We ran ωB97M(2) with measured sublimation enthalpies and rev-vdW-DF2's formation energy of the solid on the reaction ScCp2Cl(g) + 4 Al(C2H5)3(g) → Al3Sc(s) + AlCl(g) + 2 CpH(g) + 12 C2H4(g) + 5 H2(g) (remark: the same calculation in ωB97M-V missed its lab check) and found that its ΔH(298 K) of reaction is 13.01 eV.